DFT results

Formula & Space group & System & Method & Remark & Density of electronic states g(E) within roughly 0.2 eV on either side of the Fermi level [states/eV per atom] \\
\hline
CoFe & Cmmm & (010) surface, 4.0 Å film & GGA-PBEsol & doubtful & 0.787 \\